Calculated properties

DFT-r2SCAN run on MnPdN₂ (I4̄2d, No. 122) finished: volume = 11.1 Å³/atom